r2SCAN+rVV10 run on polar orthorhombic (Pca21) ZrO2 with La on 6.25% of the cation sites and compensating vacancies on 1.56% of the O sites, Zr30La2O63 SQS (one configuration), (111) film, in-plane strain -3% biaxial, single domain, long axis labelled 1, polarization axis labelled 3 with its sense taken from the fluorite parent (remark: not checked against measurements) finished: second-order elastic constant C11 = 385 GPa, second-order elastic constant C22 = 366 GPa, second-order elastic constant C33 = 373 GPa, second-order elastic constant C23 = 128 GPa, second-order elastic constant C13 = 142 GPa, second-order elastic constant C12 = 167 GPa
r2SCAN+rVV10 run on polar orthorhombic (Pca21) Hf0.5Zr0.5O2 with Ti on 6.25% of the cation sites, (111) film at +1% biaxial strain, one quasi-random Hf15Zr15Ti2O64 cell, single domain, axis 1 the long one and 3 along the polarization as counted from fluorite (remark: not checked against measurements) finished: second-order elastic constant C11 = 284 GPa, second-order elastic constant C22 = 373 GPa, second-order elastic constant C33 = 370 GPa, second-order elastic constant C23 = 108 GPa, second-order elastic constant C13 = 65 GPa, second-order elastic constant C12 = 95 GPa
DFT-PBEsol run on wurtzite AlN with 12.5% Be and 12.5% Hf on the cation sublattice, zero stress, one Al36Be6Hf6N48 special quasirandom structure (SQS), single-domain (remark: not checked against measurements) finished: second-order elastic constant C11 = 326 GPa, second-order elastic constant C12 = 142 GPa, second-order elastic constant C13 = 126 GPa, second-order elastic constant C33 = 261 GPa, second-order elastic constant C44 = 103 GPa
DFT-PBEsol run on polar orthorhombic (Pca21) ZrO2 with Fe on 6.25% of the cation sites and compensating vacancies on 1.56% of the O sites, σ = 0, Zr30Fe2O63 SQS (one configuration), monodomain, direction 1 = longest axis, direction 3 = +P defined from the fluorite structure (remark: not checked against measurements) finished: second-order elastic constant C11 = 336 GPa, second-order elastic constant C22 = 362 GPa, second-order elastic constant C33 = 364 GPa, second-order elastic constant C23 = 127 GPa, second-order elastic constant C13 = 108 GPa, second-order elastic constant C12 = 138 GPa
DFT-HSE06 run on La–Si co-doped polar o-phase Hf0.5Zr0.5O2 (Pca2_1) with La on 6.25% and Si on 3.12% of cation sites, compensated by vacancies on 1.56% of O sites, σ = 0, Zr15Hf14La2SiO63 SQS (one configuration), monodomain, direction 1 = longest axis, direction 3 = +P defined from the fluorite structure (remark: not checked against measurements) finished: second-order elastic constant C11 = 304 GPa, second-order elastic constant C22 = 355 GPa, second-order elastic constant C33 = 348 GPa, second-order elastic constant C23 = 123 GPa, second-order elastic constant C13 = 99 GPa, second-order elastic constant C12 = 114 GPa
DFT (LDA) run on polar orthorhombic (Pca21) ZrO2 with Y on 12.5% of the cation sites and Ta on 12.5% of the cation sites, σ = 0, Zr24Y4Ta4O64 SQS (one configuration), monodomain, direction 1 = longest axis, direction 3 = +P defined from the fluorite structure (remark: not checked against measurements) finished: second-order elastic constant C11 = 378 GPa, second-order elastic constant C22 = 382 GPa, second-order elastic constant C33 = 354 GPa, second-order elastic constant C23 = 130 GPa, second-order elastic constant C13 = 122 GPa, second-order elastic constant C12 = 158 GPa
DFT (LDA) run on polar orthorhombic (Pca21) Hf0.5Zr0.5O2 with Ga on 12.5% of the cation sites and Nb on 12.5% of the cation sites, σ = 0, Hf12Zr12Ga4Nb4O64 SQS (one configuration), monodomain, direction 1 = longest axis, direction 3 = +P defined from the fluorite structure (remark: not checked against measurements) finished: second-order elastic constant C11 = 321 GPa, second-order elastic constant C22 = 365 GPa, second-order elastic constant C33 = 377 GPa, second-order elastic constant C23 = 129 GPa, second-order elastic constant C13 = 97 GPa, second-order elastic constant C12 = 120 GPa
DFT-HSE06 run on wurtzite GaN with Sb on 4.17% of the cation sites, stress-free, one quasi-random Ga46Sb2N48 cell, single domain (remark: not checked against measurements) finished: second-order elastic constant C11 = 343 GPa, second-order elastic constant C12 = 128 GPa, second-order elastic constant C13 = 97 GPa, second-order elastic constant C33 = 370 GPa, second-order elastic constant C44 = 93 GPa
r2SCAN+rVV10 run on polar orthorhombic (Pca21) Hf0.5Zr0.5O2 with Ga on 12.5% of the cation sites and compensating vacancies on 3.12% of the O sites, Hf14Zr14Ga4O62 SQS (one configuration), (111) film, in-plane strain +2% biaxial, single domain, long axis labelled 1, polarization axis labelled 3 with its sense taken from the fluorite parent (remark: not checked against measurements; the polar phase is strongly distorted) finished: second-order elastic constant C11 = 268 GPa, second-order elastic constant C22 = 349 GPa, second-order elastic constant C33 = 356 GPa, second-order elastic constant C23 = 119 GPa, second-order elastic constant C13 = 71 GPa, second-order elastic constant C12 = 108 GPa
DFT-PBEsol run on wurtzite AlN with 16.7% Mg and 16.7% Zr on the cation sublattice, (0001) layer biaxially strained by 0%, one quasi-random Al32Mg8Zr8N48 structure, one polar domain (remark: not checked against measurements) finished: second-order elastic constant C11 = 286 GPa, second-order elastic constant C12 = 136 GPa, second-order elastic constant C13 = 119 GPa, second-order elastic constant C33 = 208 GPa, second-order elastic constant C44 = 90 GPa
DFT-HSE06 run on polar orthorhombic (Pca21) ZrO2 with Yb on 18.8% of the cation sites and compensating vacancies on 4.69% of the O sites, σ = 0, Zr26Yb6O61 SQS (one configuration), monodomain, direction 1 = longest axis, direction 3 = +P defined from the fluorite structure (remark: not checked against measurements; the polar phase is strongly distorted) finished: second-order elastic constant C11 = 303 GPa, second-order elastic constant C22 = 394 GPa, second-order elastic constant C33 = 372 GPa, second-order elastic constant C23 = 127 GPa, second-order elastic constant C13 = 78 GPa, second-order elastic constant C12 = 119 GPa
DFT-HSE06 run on w-AlN:Dy with Dy at 25% of cation sites, zero stress, one Al36Dy12N48 special quasirandom structure (SQS), single-domain (remark: not checked against measurements) finished: second-order elastic constant C11 = 286 GPa, second-order elastic constant C12 = 131 GPa, second-order elastic constant C13 = 118 GPa, second-order elastic constant C33 = 265 GPa, second-order elastic constant C44 = 86 GPa